Computed values

[DFT (r2SCAN)] substitutional potassium on an tantalum site in a-Cu50Ta50, average over sites (remark: a learned potential made the glass): K Bader charge = 0.51 e, V_Bader(K) = 13.8 Å³, on-site magnetic moment of K = 0 Bohr magnetons, NN distance around K = 2.62 Å